Simulation summary

At the RPBE on rescaled PBEsol geometries level, the (243) surface of Ir (Fm-3m) (unreconstructed, vicinal to (111)) (remark: not checked against measurements) shows a surface energy per unit area of 2.4 J/m^2.

According to GGA-PBEsol, antipolar orthorhombic (Pbca) ZrO2 with La on 18.8% of the cation sites and compensating vacancies on 4.69% of the O sites (stress-free, one quasi-random Zr26La6O61 cell) (remark: not checked against measurements) has a pseudocubic lattice parameter, shortest axis of 5.167 angstrom, an intermediate pseudocubic lattice parameter of 5.183 angstrom and a longest edge of the pseudocubic cell of 5.281 angstrom.

According to r2SCAN+rVV10//rev-vdW-DF2, Rh(CH3C(O)CHC(CH2)O)(CO)2 adsorbed on Rh(211) (remark: the same calculation in rev-vdW-DF2 missed its lab check; the slab's lower magnetic state isn't used) has an E<sub>f</sub> (vs. Rh(s), CH<sub>4</sub>(g), H<sub>2</sub>O(g), H<sub>2</sub>(g)) of 6.48 eV.

According to transition-state theory on RPBE//r2SCAN+rVV10, the reaction O-H* + InCl3 → O-InCl2* + HCl (first ligand exchange) on amorphous InGaZnO4 with 6.9 OH per nm² (1.16 nm² cell) (remark: r2SCAN+rVV10 missed its lab check on barriers; a lower path may exist; one patch of a glass that a learned potential made; the products lie above the transition state) has a log10 k for the surface reaction of the adsorbed reactant (k in s⁻¹, 100 °C) of 0.2, a log10 k for the surface reaction of the adsorbed reactant (k in s⁻¹, 200 °C) of 3.0, a log10 k for the surface reaction of the adsorbed reactant (k in s⁻¹, 300 °C) of 4.8 and a log10 k for the surface reaction of the adsorbed reactant (k in s⁻¹, 400 °C) of 6.1.